First-principles data

When ZnCd4O5 in R3m, #160 is calculated with r2SCAN, the average atomic basin volume of cadmium from Bader analysis is 17.2 Å³, the average atomic basin volume of zinc from Bader analysis is 11.9 Å³ and the average atomic basin volume of oxygen from Bader analysis is 14.5 Å³.
When Al2Ca8Si in Immm, #71 is calculated with r2SCAN, the average atomic basin volume of calcium from Bader analysis is 18.6 Å³, the average atomic basin volume of aluminum from Bader analysis is 65.3 Å³ and the average atomic basin volume of silicon from Bader analysis is 58.1 Å³.
We ran r2SCAN+rVV10 on FrCmTe2 in R-3m, #166 and found that its average atomic basin volume of francium from Bader analysis is 44.7 Å³, its average Bader volume of Cm is 22.6 Å³ and its average atomic basin volume of tellurium from Bader analysis is 48.7 Å³.
We ran r2SCAN on Sc8C3OS4 in R-3m and found that its average atomic basin volume of scandium from Bader analysis is 9.8 Å³, its average atomic basin volume of carbon from Bader analysis is 17.9 Å³, its average atomic basin volume of oxygen from Bader analysis is 14.5 Å³ and its average atomic basin volume of sulfur from Bader analysis is 23.0 Å³.